Hf6ON [R-3]
functional: r2SCAN, with a whole hole
cross-section at the first peak of the N K edge with a whole hole: 1.848 Mb
first peak of the N K edge with a whole hole: 400.77 eV
first inflection of the N K edge with a whole hole: 397.0 eV
tallest peak of the N K edge with a whole hole: 400.8 eV